Calculated properties

The Sn_{Ge}-Sb_{Si} associate in zincblende Si₀.₅Ge₀.₅ [F-43m] (an ordered alloy, charge +1, atom: Sn with 3 Si at 2.53 Å and 1 Sb at 2.75 Å, part of the defect) was studied in HSE06 ΔSCF on r2SCAN geometries (remark: such values missed their lab check, which had only other elements; the reference defect: metastable, as the same atoms form a lower defect; one k-point can split like atoms by about 0.3 eV), where its Sn 3d XPS chemical shift vs. Sn on the Ge site (q = 0) equals 0.53 eV.
Within PBEsol ΔSCF on r2SCAN geometries, the N_{O}-F_{O} associate in alpha-SnO [P4/nmm] (charge 0, atom: Sn with 1 N at 2.16 Å, 2 O at 2.17 to 2.29 Å and 1 F at 2.44 Å, 2.2 Å from the defect) (remark: such values missed their lab check, which had only other elements) is found to have a Sn 3d BE shift vs. pristine crystal of -0.16 eV.